First-principles data

Calculations on the gas-phase reaction SnEt4 + H2O → SnEt3(OH) + C2H6 with PBE0-D3(BJ) yield an absolute value of the TS imaginary frequency of 1376 cm-1, a r‡(O···H), breaking of 1.222 angstrom, a r‡(Sn···C), breaking of 2.566 angstrom, an internuclear distance of the partially formed C-H bond in the activated complex of 1.400 angstrom and an internuclear distance of the partially formed Sn-O bond in the activated complex of 2.269 angstrom.